First-principles data

HSE06 run on CeBrCl3 (C2/m) finished: computed E_gap = 1.73 eV
GW (G0W0@r2SCAN) run on Sr2GeS4 (P21/m) finished: computed min. direct gap = 4.20 eV, Z factor at the valence band edge = 0.78, quasiparticle weight at the conduction band minimum = 0.81, computed energy gap including spin-orbit interaction = 4.17 eV, computed minimum vertical band gap in the presence of SOC = 4.20 eV
r2SCAN+rVV10 run on CdHg3Cl8 (R-3m) finished: electron mass m* in the basal (ab) plane = 0.39 m_0, electron effective mass along c = 0.41 m_0
HSE06 run on Ta7GdO19 (P-6c2) finished: computed E_gap = 4.80 eV